Computed values

Within r2SCAN ΔSCF on r2SCAN+rVV10 geometries, an Al atom (in AlCl2; bonded to 2 Cl, and to Si of the surface) of the adsorbed product of the step Si-H* + AlCl3 → Si-AlCl2* + HCl on Si0.5Ge0.5(100)-(2×1), with one H on each dimer atom (coverage 0.82 per nm²) (remark: not checked against measurements; one random arrangement of the alloy; the product may have lower forms) is found to have an Al 2p3/2 CLS relative to Al coordinated to 3 Cl in an isolated AlCl$_3$ molecule of -3.35 eV, an initial-state contribution to the Al 2p3/2 core-level shift relative to Al bonded to 3 Cl in gas-phase AlCl$_3$ of -0.96 eV and a screening term in ΔE$_B$(Al 2p3/2) relative to Al bound to 3 Cl in AlCl$_3$(g) of -2.39 eV.